When O vacancy with added H near the amorphous Al$_2$O$_3$/amorphous InGa$_3$Zn$_2$O$_8$ interface (4.9 Å from interface 1 on the amorphous InGa$_3$Zn$_2$O$_8$ side) is calculated with r2SCAN (remark: one site in one model; one charge is only metastable; the glass itself may hold the carrier; the passivant doesn't stay bonded at the defect; includes a wider rearrangement of the stack; its depth differs with its charge; the same calculation in HSE06 missed its lab check), the defect level (+3/+2) above E$_V$ of a-InGa$_3$Zn$_2$O$_8$ is 2.29 eV and the defect level (+3/+1) above E$_V$ of a-InGa$_3$Zn$_2$O$_8$ is 1.86 eV.
We ran HISS on O vacancy with added N near the amorphous HfO$_2$/amorphous InGa$_3$Zn$_2$O$_8$ interface (2.0 Å from interface 1 on the amorphous HfO$_2$ side) (remark: one site in one model; a metastable level in HSE06; includes a wider rearrangement of the stack; the same calculation in HSE06 missed its lab check) and found that its defect level (+4/+3) above E$_V$ of a-InGa$_3$Zn$_2$O$_8$ is 3.65 eV and its defect level (+2/+1) above E$_V$ of a-InGa$_3$Zn$_2$O$_8$ is 2.70 eV.